r²SCAN predicts that VNbLaSi2C [P4/mmm] (pressurized to 15 GPa) has a DOS within ~0.4 eV of EF of 0.498 states/eV per atom.
r²SCAN predicts that Hf5CN4 [R-3m] has a formation energy per atom of -1.85 eV/atom.
GW (G0W0 from r²SCAN) gives HgCd3Se4 [R3m] a computed band gap of 0.80 eV.
PBEsol gives V2HfBaO8 [P-3m1] a polycrystalline shear modulus in the Voigt-Reuss-Hill approximation of 28.35 GPa, a Hill-averaged Young's modulus of 74.98 GPa, an elastic constant C11 of 131.6 GPa, an elastic constant C12 of 68.01 GPa and an elastic constant C13 of 37.76 GPa.